First-principles data

CH3OH adsorbed on Ir(211) precovered with 1.6 acac per nm², 1.82 nm² cell, acac: acetylacetonate
functional: rev-vdW-DF2
remark: the layer has a lower arrangement that the search missed; the search may have missed a lower arrangement of the layer
shortest interfacial O–Ir bond, adsorbate O to surface Ir: 2.17 angstrom
r(C–H) within the adsorbate: 1.10 angstrom
r(C–O) within the adsorbate: 1.44 angstrom
r(O–H) within the adsorbate: 1.01 angstrom